First-principles data

| compound | space group | theory | V/N [A^3/atom] |
|---|---|---|---|
| BaAuZn2 | R-3m | r2SCAN | 25.0 |